According to GGA-PBE, V$_{6}$GaSn$_{4}$ (R$\bar{3}$m, No. 166) has a formation energy from the elements of 0.09 eV atom⁻¹.
According to SevenNet-l3i5+D3(BJ) (machine-learned potential), ScAlO$_{3}$ (R3c, No. 161) has a formation energy from the elements of -3.33 eV atom⁻¹.
In experiments on Mo (Im-3m), the bulk modulus is 266 GPa (isothermal, piston-cylinder compression). At the EAM (force field) level, Mo (Fm-3m) (remark: doubtful: the cell is unstable against strain in DFT) shows a bulk elastic modulus of 134 GPa.
At the optB88-vdW level, a freestanding sheet of NbSe$_{2}$ (remark: without LO-TO splitting) shows a highest-frequency Γ mode without LO–TO splitting of 283 cm⁻¹.
Experiment gives LaTe (Fm-3m) a formation enthalpy of -279.2 kJ/mol, or -1.447 eV/atom (298 K, Knudsen effusion mass spectrometry). According to GGA-PBE, LaTe (P63/mmc) has a formation energy from the elements of -1.52 eV atom⁻¹.
According to GGA-PBE, InAlBN$_{3}$ (P3m1, No. 156) has a mass density of 4.997 g cm⁻³, an avg. NN distance r$_{NN}$ of 1.775 angstrom, a lattice parameter along the a axis of 3.109 angstrom, a unit cell dimension c of 15.46 angstrom and a ⟨d$_{NN}$⟩ (In site, 4-fold coordination) of 2.095 angstrom.
At the rev-vdW-DF2 level, WMoP2Br2 (P-6m2) shows a lattice parameter along the a axis of 3.225 angstrom, a unit cell dimension c of 12.41 angstrom, a mass density of 7.453 g cm⁻³, an avg. NN distance r$_{NN}$ of 2.551 angstrom, a minimum first-shell distance around P of 2.458 angstrom and a distance from P to its farthest first-shell neighbor of 2.458 angstrom.
At the HSE level, GeC (P6$_{3}$/mmc, No. 194) shows a calculated energy band gap of 1.53 eV.